First-principles data

When CaGeF6 in R-3 is calculated with r2SCAN, the volume per atom is 14 Å3/atom. We ran PBE on manganese(III) chloride in Fddd and found that its volume per atom is 26 Å3/atom. We ran PBE on LiGe₄P₃ in Amm2 and found that its volume per atom is 22 Å3/atom. When CsRbMgBr₂Cl₂ in Pnma is calculated with r2SCAN, the volume per atom is 35 Å3/atom.